At the PET-OMat-S (machine-learned potential) level, ordered Zn$_{0.5}$Cd$_{0.5}$Te in P$\bar{4}$m2 shows a volume per atom of 32.8 Å^3/atom.
According to DFT (LDA), ordered Sn$_{0.5}$Ge$_{0.5}$Te$_{0.25}$S$_{0.25}$Se$_{0.5}$ in Pm (1/1 SL) has a reciprocal of the direction-averaged inverse hole effective mass of 0.409 m0.
At the PBEsol+D3(BJ) level, SrZnF$_{4}$ in P4/mmm (remark: doubtful: it includes the strain energy of another functional's geometry) shows a formation enthalpy of -3.12 eV/atom.
At the DFT-PBEsol level, MgZnPI in Pc (2/2 SL) shows a volume per atom of 27.4 Å^3/atom.
At the MACE-MPA-0 (machine-learned potential) level, PdNiGe$_{2}$ in Pmn2$_{1}$ shows a volume per atom of 15.2 Å^3/atom.
At the DFT (LDA) level, In$_{4}$Ga$_{2}$Sb$_{3}$As$_{3}$ in Pmn2$_{1}$ (2/2 SL) shows a volume per atom of 28.3 Å^3/atom.
According to DFT-PBEsol, Ta$_{2}$NbC$_{3}$ in P$\bar{6}$2m has a formation enthalpy of -0.24 eV/atom.
According to DFT-r2SCAN, CdI2-type cobalt ditelluride has an average DOS within approximately ±0.4 eV of the Fermi level of 0.464 states/eV per atom.
According to AM05, Li$_{2}$SrTaNbO$_{7}$ in P4/mmm (2/2 SL) has a volume per atom of 11.9 Å^3/atom.
At the DFT-PBEsol level, a nanosheet of hafnium(IV) telluride (HfTe$_{2}$) (parallel-stacked bilayer, Te on top of Hf) shows a workfunction of 4.75 eV.
According to DFT-PBE, a nanosheet of MoSSe (bilayer, 180° twist, Se on top of S) has a theoretical min. direct gap of 0.978 eV.
According to DFT-PBEsol, ordered Zr$_{0.5}$Ti$_{0.5}$ in P$\bar{6}$m2 (1/1 SL) has an average DOS within approximately ±0.4 eV of the Fermi level of 1.228 states/eV per atom, a direction-averaged Drude plasma frequency of 3.673 eV, an in-plane Drude plasma frequency of 3.822 eV, an unscreened plasma frequency along c of 3.354 eV, a bulk resistivity × MFP, directional mean of 14.23 10⁻¹⁶ Ω m² and an ab-plane ρ × λ of 14.19 10⁻¹⁶ Ω m².